Calculated properties

La$_{4}$Zr$_{3}$O$_{12}$ (P$\bar{1}$) was studied in HSE06 hybrid DFT, where its computed smallest direct band-gap energy E$_{g}$,dir equals 5.57 eV and its bandgap calculated with spin–orbit coupling (SOC) equals 5.47 eV.
Within HSE06 hybrid DFT, double perovskite Ca$_{2}$CrSbO$_{6}$ is found to have a computed smallest direct band-gap energy E$_{g}$,dir of 3.61 eV and a bandgap calculated with spin–orbit coupling (SOC) of 3.58 eV.
La$_{3}$MoO$_{6}$ (R$\bar{3}$) was studied in HSE06 hybrid DFT, where its computed smallest direct band-gap energy E$_{g}$,dir equals 2.86 eV.
Mg3NpN4 (I4/mmm) was studied in HSE06 hybrid DFT, where its computed smallest direct band-gap energy E$_{g}$,dir equals 2.43 eV.
Within r2SCAN meta-GGA, orthorhombic calcium hafnate (Pnma) is found to have a computed smallest direct band-gap energy E$_{g}$,dir of 5.04 eV and a bandgap calculated with spin–orbit coupling (SOC) of 4.98 eV.
Within HSE06 hybrid DFT, RbHfTiN3 (Cmcm) is found to have a computed smallest direct band-gap energy E$_{g}$,dir of 2.01 eV, a bandgap calculated with spin–orbit coupling (SOC) of 2.01 eV and a computed smallest same-k valence-to-conduction gap with SOC of 2.01 eV.
SrCa$_{2}$P$_{2}$ (P$\bar{3}$m1) was studied in HSE06 hybrid DFT, where its computed smallest direct band-gap energy E$_{g}$,dir equals 2.74 eV and its bandgap calculated with spin–orbit coupling (SOC) equals 2.32 eV.
Within HSE06 hybrid DFT, Sr$_{2}$MnTiO$_{6}$ (P4/mmm) is found to have a computed smallest direct band-gap energy E$_{g}$,dir of 2.34 eV.